[DFT (LDA)] tetragonal FeCo₂Sb [I4/mmm], biaxial ε_∥ = -1.5%, (001) plane: DOS near E_F (about ±0.2 eV) = 1.211 states/eV per atom, mean Fermi speed = 2.056 10⁵ m/s, spin polarization near the Fermi level = -46.78 %, maximum atom-resolved spin moment = 2.368 μ_B
[r2SCAN+D3(BJ)] triclinic Hf₂Cl₄IBr₃ [P1] (remark: doubtful): harmonic average of the effective mass of holes over crystal directions = 2.438 m₀
[RPA@r2SCAN] hexagonal YScCO [P6₃mc]: E_f = -2.02 eV atom⁻¹
[MACE-MPA-0 (machine-learned potential)] orthorhombic SrCdO₂ [Pnma]: E_f = -2.02 eV atom⁻¹
[DFT (LDA)] rhombohedral ordered Ga₀.₅Al₀.₅N [R-3m], +1.5% [0001] uniaxial strain: elastic strain energy = 3.668 meV per atom, uniaxial stress (+ tensile, − compressive) = 8.967 GPa
[rSCAN] hexagonal Hf₂CN [P6₃/mmc]: DOS near E_F (about ±0.2 eV) = 0.319 states/eV per atom
[DFT-PBEsol] Ba2TiSnS6 [Fm-3m]: DOS near E_F (about ±0.2 eV) = 0.210 states/eV per atom, G_H = 34.92 GPa, E_VRH = 90.04 GPa, elastic constant C11 = 121.6 GPa, elastic constant C12 = 45.92 GPa, elastic constant C44 = 33.09 GPa
[rVV10] trigonal ZrPt₂S₂Te₄ [P3m1], pressurized to 0.5 GPa (remark: without LO-TO splitting): highest optical phonon frequency at Γ = 278 cm-1
[PET-OMat-S (machine-learned potential)] tetragonal BaZn₃Al [I4mm]: incompressibility = 41 GPa
[DFT-HSE06] SrAg2Si2 [I4/mmm]: calculated band gap = 0.00 eV
[DFT-PBEsol] tetragonal RuSn₂ [I4/mcm]: E_f = -0.19 eV atom⁻¹
[DFT-r2SCAN] tetragonal ScPt₆Cu [P4/mmm]: average volume per atom = 15.1 Å³ per atom